DFT results

At the DFT (PBEsol) level, FeCo3Ni3 in P63/m (remark: without LO-TO splitting) shows an ω$_{max}$(Γ) of 308 1/cm. According to BEEF-vdW, PtTl2F6 in P-3m1 (remark: without LO-TO splitting) has an ω$_{max}$(Γ) of 525 1/cm. According to DFT (PBEsol), orthorhombic MoTi$_4$GeSi$_2$ in Imm2 (remark: without LO-TO splitting) has an ω$_{max}$(Γ) of 356 1/cm. At the PET-OMat-S (machine-learned potential) level, CrFe5Pd2 in I4/mmm (remark: without LO-TO splitting) shows an ω$_{max}$(Γ) of 251 1/cm. According to HSE06 hybrid DFT, tetragonal Al$_4$Ga$_3$PdCa$_2$ in P-4m2 (remark: without LO-TO splitting) has an ω$_{max}$(Γ) of 338 1/cm. According to HSE06 hybrid DFT, hexagonal GaIn$_2$Mg$_3$Sr$_3$ in P-62m (remark: without LO-TO splitting) has an ω$_{max}$(Γ) of 184 1/cm. At the r2SCAN meta-GGA level, tetragonal Co$_2$RuTa in P4/mmm (+2.4% [100] uniaxial strain, lateral dimensions fixed) (remark: without LO-TO splitting) shows an ω$_{max}$(Γ) of 229 1/cm. According to PET-OMAD-S (machine-learned potential), tetragonal GeIn$_2$Te$_4$ in I-4m2 (remark: without LO-TO splitting) has an ω$_{max}$(Γ) of 160 1/cm.